Relaxed structures from a DFT study of gaseous NbF5(PMe3); name: pentafluoro(trimethylphosphine)niobium

They can include metastable forms and fragments. An ion may have rearranged or come apart. Learned potentials proposed many of the starting structures.

The neutral form of NbF5(PMe3) (3 C, 5 F, 9 H, 1 Nb and 1 P atoms, singlet), relaxed in ωB97X-D3(BJ):
19
pbc="F F F"
Nb 0.3 0.105 2.271
F -1.233 1.188 2.209
F 1.319 1.606 1.772
F 1.739 -0.996 1.751
F 0.635 0.14 4.101
F -0.823 -1.402 2.218
C -1.43 1.014 -0.989
P -0.07 -0.005 -0.364
C -0.408 -1.686 -0.943
C 1.401 0.531 -1.272
H -1.527 0.933 -2.081
H -2.366 0.695 -0.508
H -1.247 2.062 -0.709
H -1.331 -2.049 -0.468
H 0.417 -2.34 -0.625
H -0.511 -1.725 -2.037
H 2.252 -0.092 -0.961
H 1.625 1.573 -1.004
H 1.258 0.447 -2.36

The cation of NbF5(PMe3) (3 C, 5 F, 9 H, 1 Nb and 1 P atoms, charge +1, doublet), relaxed in ωB97X-D3(BJ):
19
pbc="F F F"
Nb 0.856 -2.295 2.031
F 2.519 -1.757 1.489
F 1.57 -3.486 3.233
F -0.024 -3.601 1.112
F -0.021 -1.374 3.341
F 0.158 -1.015 0.774
C 1.283 1.229 -1.299
P -0.492 1.425 -1.239
C -1.38 0.019 -1.891
C -1.091 1.954 0.36
H 1.772 2.157 -0.969
H 1.561 0.401 -0.625
H 1.596 0.992 -2.326
H -1.187 -0.843 -1.23
H -1.028 -0.205 -2.908
H -2.458 0.237 -1.913
H -2.169 2.16 0.304
H -0.906 1.14 1.081
H -0.557 2.862 0.676

The anion of NbF5(PMe3) (3 C, 5 F, 9 H, 1 Nb and 1 P atoms, charge -1, doublet), relaxed in ωB97X-D3(BJ):
19
pbc="F F F"
Nb 0.988 1.279 1.602
F 2.017 -0.365 1.549
F -0.249 0.453 2.939
F -0.387 2.532 1.116
F 1.952 2.219 3.017
F 2.188 2.068 0.212
C -1.649 0.532 -1.073
P -0.176 -0.155 -0.251
C -0.743 -1.774 0.36
C 0.924 -0.592 -1.634
H -2.066 -0.151 -1.83
H -2.405 0.748 -0.305
H -1.373 1.488 -1.541
H -1.471 -1.601 1.166
H 0.124 -2.285 0.803
H -1.188 -2.397 -0.433
H 1.811 -1.087 -1.211
H 1.263 0.338 -2.113
H 0.44 -1.25 -2.374

The neutral form of NbF4(PMe3) (3 C, 4 F, 9 H, 1 Nb and 1 P atoms, doublet), relaxed in ωB97X-D3(BJ):
18
pbc="F F F"
Nb -0.896 0.613 2.133
F 0.939 0.929 2.446
F -1.779 -1.059 2.09
F -1.298 1.182 3.918
F -2.072 1.707 1.13
C 1.308 -1.427 -0.162
P 0.106 -0.067 -0.208
C 0.986 1.281 -1.047
C -1.158 -0.604 -1.395
H 2.138 -1.147 0.504
H 1.702 -1.653 -1.164
H 0.821 -2.324 0.249
H 1.389 0.96 -2.019
H 0.294 2.122 -1.198
H 1.811 1.623 -0.404
H -0.717 -0.868 -2.368
H -1.687 -1.475 -0.981
H -1.887 0.208 -1.528

The cation of NbF4(PMe3) (3 C, 4 F, 9 H, 1 Nb and 1 P atoms, charge +1, singlet), relaxed in ωB97X-D3(BJ):
18
pbc="F F F"
Nb -0.922 0.725 1.967
F -2.417 -0.029 1.177
F 0.869 1.225 2.032
F -1.581 2.411 2.054
F -0.86 -0.39 3.394
C 1.43 -1.231 0.123
P 0.076 -0.106 -0.258
C 0.746 1.312 -1.142
C -1.099 -0.951 -1.322
H 2.17 -0.721 0.755
H 1.908 -1.55 -0.816
H 1.049 -2.12 0.647
H 1.236 0.963 -2.064
H -0.062 2.008 -1.412
H 1.482 1.831 -0.512
H -0.589 -1.274 -2.242
H -1.511 -1.828 -0.803
H -1.926 -0.274 -1.579

The anion of NbF4(PMe3) (3 C, 4 F, 9 H, 1 Nb and 1 P atoms, charge -1, triplet), relaxed in ωB97X-D3(BJ):
18
pbc="F F F"
Nb -0.854 0.601 2.086
F 0.231 2.248 1.984
F -0.066 -1.052 2.821
F -1.594 1.126 3.895
F -2.662 0.563 1.293
C 1.018 -1.61 -0.246
P 0.063 -0.046 -0.152
C 1.233 1.127 -0.939
C -1.15 -0.294 -1.505
H 1.869 -1.543 0.448
H 1.381 -1.823 -1.265
H 0.377 -2.433 0.104
H 1.595 0.771 -1.918
H 0.73 2.098 -1.056
H 2.084 1.283 -0.258
H -0.669 -0.565 -2.46
H -1.855 -1.083 -1.204
H -1.732 0.631 -1.628
